We ran r2SCAN meta-GGA on KRhCdH6 (P312) and found that its in-plane (ab) hole effective mass is 0.74 mₑ and its hole effective mass along c is 3.4 mₑ.